Simulation summary

With DFT (r2SCAN), we obtain for neutral V_Al (site 5 of 5) in Ti2NbAl9 (C2/m, No. 12) (36-atom supercell) a DOS within ~0.4 eV of EF of 0.411 states/eV per atom.

With DFT (r2SCAN), we obtain for P substituting for S (site 3 of 3) in 6H-ZnS (P63mc) (16.7% P) a computed largest gap near EF of 1.530 eV and a computed energy gap between occupied and unoccupied states of 0.000 eV. When undoped ZnS (6H, P63mc) is measured, the band gap is 3.84 eV.

Calculations on GaAl4As3Sb2 (R3m, No. 160) with PET-OMat-S (machine-learned potential) yield an atomic volume of 26.1 A^3/atom.

Calculations on the (110) surface of rock-salt ScN (Fm-3m) (8.0 Å film) with DFT (PBE) yield a WF of 3.17 eV.